[r²SCAN] InGaSb2 (No. 156), Pb substituting for In, substitution level 1/9: theoretical gap between filled and empty levels = 0.000 eV
[rVV10] WMo3S6Te2 (No. 156), Cr substituting for Mo (site 1 of 3), substitution level 1/9: theoretical gap between filled and empty levels = 0.155 eV
[rVV10] CuC2N3 (copper(I) dicyanamide) (No. 63), Ge substituting for N (next to 1 C), substitution level 1/24: theoretical gap between filled and empty levels = 0.345 eV
[DD-r2SCANH] zircon (ZrSiO4), vanadium substituting for Si, substitution level 1/8: theoretical gap between filled and empty levels = 3.999 eV, net spin moment of the cell = 1 μB, largest spin moment on one atom = 0.781 μB
[RS-DDH] orthorhombic calcium titanate (No. 62), Ta substituting for Ti, substitution level 1/8 (remark: doubtful: the run may have ended in a false, metastable or unconverged electronic or spin state): theoretical gap between filled and empty levels = 0.000 eV
[HSE] CdHg5Te6 (P3m1), neutral Te vacancy (site 4 of 6), 36-atom cell: theoretical gap between filled and empty levels = 0.079 eV
[r2SCAN50] Cu2HfSSe2 (No. 2), neutral Xe interstitial defect, 24-atom supercell: theoretical gap between filled and empty levels = 2.734 eV
[r²SCAN] powellite (calcium molybdate), W substituting for Ca, substitution level 1/4: theoretical gap between filled and empty levels = 0.000 eV
[HISS] Gd5Se2O10Br3 (No. 12), In substituting for Se, substitution level 1/4: theoretical gap between filled and empty levels = 2.882 eV, net spin moment of the cell = 69 μB, largest spin moment on one atom = 6.929 μB
[r²SCAN] CdHgSe2 (No. 122): theoretical gap between filled and empty levels = 0.171 eV
[HSE] Sn5Ge3Si4 (P1), neutral Ge vacancy (next to 2 Si and 2 Sn), 24-atom cell: theoretical gap between filled and empty levels = 0.000 eV
[HSE] RbBe4As3 (No. 123), neutral vacancy on the Be sublattice, 32-atom supercell: theoretical gap between filled and empty levels = 0.000 eV